CuIn4P4Se (No. 160)
functional: DFT (PBEsol)
remark: without LO-TO splitting
top zone-centre optical mode: 323 cm^-1

InFeVBr6 (No. 149)
functional: DFT (r2SCAN)
remark: not the ground state; doubtful: the run may have ended in a false, metastable or unconverged electronic or spin state; without LO-TO splitting
top zone-centre optical mode: 243 cm^-1

Ag2SiTe3 (Cmc21)
functional: PET-OMat-S (machine-learned potential)
remark: without LO-TO splitting
top zone-centre optical mode: 348 cm^-1

SrYPb4 (I-4m2)
functional: hybrid DFT (HSE06)
remark: without LO-TO splitting
top zone-centre optical mode: 126 cm^-1

TiIn3N4 (Pm)
functional: hybrid DFT (HSE06)
remark: without LO-TO splitting
top zone-centre optical mode: 621 cm^-1

Pd4CuGaP (P4/mmm)
functional: PET-OMat-S (machine-learned potential)
remark: without LO-TO splitting
top zone-centre optical mode: 317 cm^-1

La2NiZnC (No. 123)
functional: PET-OMat-S (machine-learned potential)
remark: without LO-TO splitting
top zone-centre optical mode: 743 cm^-1

AgCuPS4 (No. 82), biaxially strained by -4.5% in the (001) plane, cell otherwise fixed
functional: DFT (r2SCAN)
remark: without LO-TO splitting
top zone-centre optical mode: 554 cm^-1